{"formula": "ordered CaAl1.5Ga2.5", "sg": "Pm", "xc": "PET-OMAD-S (machine-learned potential)", "energy difference ΔE with respect to the C222 ordered configuration [meV atom⁻¹]": 27.45}
{"formula": "C10H6S2", "sg": "P-1", "case": "under 1.5 GPa", "xc": "r2SCAN+D3(BJ)", "CBM effective mass [m₀]": 1.27}
{"formula": "V2TiS4Se2", "sg": "P3m1", "xc": "PBEsol+DMFT", "maximum long-time d-shell magnetic moment in the paramagnetic phase [μ_B]": 0.546, "maximum instantaneous local moment of a d shell [μ_B]": 1.834, "m*/m_band": 1.526}
{"formula": "Co6PtGe4", "sg": "P3m1", "case": "(0001)-plane biaxial strain: -3%", "xc": "DFT-PBEsol", "mean atomic volume [Å^3/atom]": 12.5}
{"formula": "Ag3BiGa2Se6", "sg": "I-4", "xc": "DFT-PBEsol", "CBM effective mass [m₀]": 0.59}
{"formula": "Mg4SSe2Te", "sg": "C222", "case": "under uniaxial strain of +0.8% in the [001] direction", "xc": "DFT (r2SCAN)", "CBM effective mass [m₀]": 0.24}
{"formula": "Ba2PbS3", "sg": "P-3m1", "xc": "DFT-PBEsol", "VRH shear modulus G [GPa]": 26.32, "VRH-averaged elastic modulus E [GPa]": 67.32, "single-crystal elastic constant C11 [GPa]": 83.53, "single-crystal elastic constant C12 [GPa]": 28.37, "single-crystal elastic constant C13 [GPa]": 39.86}
{"formula": "Ca2Ti2O5", "sg": "P4/mmm", "xc": "hybrid DFT (HSE06)", "electronic density of states near the Fermi level (within about 0.2 eV) [states/eV per atom]": 0.112, "VRH shear modulus G [GPa]": 71.42, "VRH-averaged elastic modulus E [GPa]": 186.1, "single-crystal elastic constant C11 [GPa]": 347.6, "single-crystal elastic constant C12 [GPa]": 167.4, "single-crystal elastic constant C13 [GPa]": 75.26}
{"formula": "Cd2Hg3S2Se3", "sg": "Cm", "xc": "B1WC", "calculated electronic band gap [eV]": 0.48}
{"formula": "C3H5NSe2", "sg": "P-1", "xc": "rVV10", "remark": "without LO-TO splitting", "highest phonon wavenumber at q = 0 (without LO–TO splitting) [cm-1]": 3104}
{"formula": "W2Re2S5Te3", "sg": "P3m1", "case": "(0001)-plane biaxial strain: -1%", "xc": "rev-vdW-DF2", "electronic density of states near the Fermi level (within about 0.4 eV) [states/eV per atom]": 0.335, "ΔE vs. the undeformed cell [meV atom⁻¹]": 2.747, "mean biaxial stress (tension positive) [GPa]": -2.268}
{"formula": "hollandite TiO2", "observed": "TiO2 (anatase, I41/amd): electron mass = 1 m_e (single crystal)", "xc": "DFT-PBEsol", "CBM effective mass [m₀]": 1.57}
{"formula": "NaLiZnS2", "sg": "P3m1", "case": "on the lattice of NaLiZnSe2", "xc": "TASK", "CBM effective mass [m₀]": 0.30}
{"formula": "C18H10Cl2O2Te2", "sg": "P-1", "xc": "TASK", "calculated electronic band gap [eV]": 1.12}
{"formula": "RbHSe", "sg": "P21/m", "xc": "DFT-PBEsol", "lowest zone-centre optic mode frequency (negative when imaginary) [cm-1]": 24.90, "mean electronic dielectric constant ε_∞": 3.204, "long-wavelength index of refraction (isotropic average)": 1.790}
{"formula": "Cs2TlAs", "sg": "Amm2", "xc": "DFT (r2SCAN)", "calculated E_g (direct) [eV]": 0.471}
{"formula": "LaPS", "sg": "Pnma", "xc": "DFT (r2SCAN)", "harmonic average of the effective mass of holes over crystal directions [m₀]": 2.043}
{"formula": "Au2ZnSiS3Se", "sg": "Cm", "xc": "DFT-PBEsol", "remark": "doubtful: it relaxed to a cell whose proportions differ from the given one's by over 8%", "mean atomic volume [Å^3/atom]": 20.9}
{"formula": "SnGeSSe", "sg": "Pm", "case": "+0.75% shear strain between [100] and [001]", "xc": "DFT (LDA)", "calculated E_g (direct) [eV]": 0.298}
{"formula": "V6Cr2Mo3In", "sg": "Immm", "case": "under 12 GPa", "xc": "DFT (r2SCAN)", "a [Å]": 4.228, "unit-cell edge length b [Å]": 6.007, "lattice parameter c [Å]": 12.58, "ρ [g/cc]": 8.442, "mean nearest-neighbor separation [Å]": 2.521, "minimum first-shell coordination distance d_min of Mo [Å]": 2.499}
{"formula": "Mn4Co2GaSi", "sg": "P-4m2", "case": "(001)-plane biaxial strain: +1.2%", "xc": "DFT-PBEsol", "remark": "doubtful", "electronic density of states near the Fermi level (within about 0.2 eV) [states/eV per atom]": 0.558, "spin polarization P close to the Fermi level [%]": 91.73, "max. atomic spin moment m_s [μ_B]": 2.630, "ΔE vs. the undeformed cell [meV atom⁻¹]": 2.720, "mean biaxial stress (tension positive) [GPa]": 3.291}
{"formula": "ordered Sn1.5Si1.5Pb", "sg": "P3m1", "case": "under 4 GPa", "xc": "MS2", "mean atomic volume [Å^3/atom]": 28.5}
{"formula": "Cs3NaO8", "sg": "C2/m", "xc": "SevenNet-l3i5 (machine-learned potential)", "VRH shear modulus G [GPa]": 7.54, "VRH-averaged elastic modulus E [GPa]": 20.06, "Poisson's ratio (Voigt–Reuss–Hill average)": 0.329, "longitudinal sound velocity v_l (polycrystalline) [km/s]": 2.896, "S-wave velocity of the polycrystalline material [km/s]": 1.461, "θ_D^el [K]": 175.3}
{"formula": "BSiSbN4", "sg": "R3", "xc": "PET-OMat-S (machine-learned potential)", "mean atomic volume [Å^3/atom]": 14.9}